Q: What does PET-OMat-S (machine-learned potential) give for NiCo₂FeB₂ (Fmm2, orthorhombic)?
A: The isotropic shear modulus μ (Hill approximation) is 103.3 GPa, the modulus of elasticity (Hill average) is 271.6 GPa, the Poisson's ratio from the Hill-averaged bulk and shear moduli is 0.315, the speed of sound (longitudinal, polycrystalline) is 6.917 km/s, the polycrystalline transverse sound velocity is 3.594 km/s and the Debye temperature from elastic constants is 580.1 K.

Q: What does DFT (r2SCAN) give for the (110) surface of NaI (Fm-3m) (4.5 Å film)?
A: The IP is 6.09 eV.
In experiments on NaI (Fm-3m), the ionisation energy is 7.26 eV (photoelectric threshold).

Task: estimate the DFT-PBE result for a (112̄0) slab of PtFe (R3̄m, rhombohedral) (5.4 Å film).
Answer: electronic density of states near the Fermi level (within about 0.2 eV) 0.909 states/eV per atom, spin polarization near E_F -64.62 % and maximum site-projected spin moment 3.222 Bohr magnetons

Q: What does hybrid DFT (HSE06) give for N substituting for C (site 3 of 3) in 6H-SiC (P63mc) (1 in 24)?
A: The computed max. energy gap near E_F is 2.146 eV and the computed occupied-unoccupied gap is 0.000 eV.
When undoped SiC (6H, P63mc) is measured, the band gap is 3.0 eV (indirect).